DFT results

MnN (space group I4/m), (100) surface, 11.1 Å film by GGA-PBEsol → density of electronic states g(E) within roughly 0.2 eV on either side of the Fermi level 0.685 states/eV per atom, spin polarization near the Fermi level -9.99 %, max. atomic spin moment ms 1.573 μB
Hf₂Ta₃, thin film exposing the (001) face, ~9 Å thick ({433} of the parent cubic lattice), outermost Hf replaced by Zr by r²SCAN → density of electronic states g(E) within roughly 0.2 eV on either side of the Fermi level 1.070 states/eV per atom
Pd₂AgSb, thin film exposing the (110) face, film thickness ~9 Å, plane indexed on the ordered lattice by BLYP (remark: doubtful) → density of electronic states g(E) within roughly 0.2 eV on either side of the Fermi level 0.464 states/eV per atom
HfNb₂CN₂ (space group I4mm, #107), (110) surface, 4.4 Å thick by rev-vdW-DF2 → density of electronic states g(E) within roughly 0.2 eV on either side of the Fermi level 0.500 states/eV per atom
MgCu₂Zn₄ (space group I4/mmm, #139) by DFT-LDA → density of electronic states g(E) within roughly 0.2 eV on either side of the Fermi level 0.306 states/eV per atom
Zr₂Sn (space group P4/nmm, #129), (100) surface, 10.2 Å thick by r2SCAN+rVV10 → density of electronic states g(E) within roughly 0.2 eV on either side of the Fermi level 1.196 states/eV per atom
CaRuAsF (space group P4/nmm, #129), (100) surface, 6.0 Å thick by r²SCAN → density of electronic states g(E) within roughly 0.2 eV on either side of the Fermi level 0.483 states/eV per atom
HfRh6Al5 (space group Cmmm), (010) surface, 6.3 Å film by r2SCAN+SOC (remark: doubtful) → density of electronic states g(E) within roughly 0.2 eV on either side of the Fermi level 0.690 states/eV per atom
La2Y2Ge2O (space group I4/mmm), (100) surface, 4.5 Å film by r²SCAN → density of electronic states g(E) within roughly 0.2 eV on either side of the Fermi level 0.884 states/eV per atom
Ta₂Ni₃ (space group P4/nmm, #129), (100) surface, 4.7 Å thick by GGA-PBEsol → density of electronic states g(E) within roughly 0.2 eV on either side of the Fermi level 1.266 states/eV per atom
SrCaNi3 (space group P3m1) by TASK → density of electronic states g(E) within roughly 0.2 eV on either side of the Fermi level 0.802 states/eV per atom
Ti2MnFe (space group Fm-3m), (110) surface, 8.3 Å film by DFT-LDA → density of electronic states g(E) within roughly 0.2 eV on either side of the Fermi level 1.152 states/eV per atom, spin polarization near the Fermi level -34.24 %, max. atomic spin moment ms 1.996 μB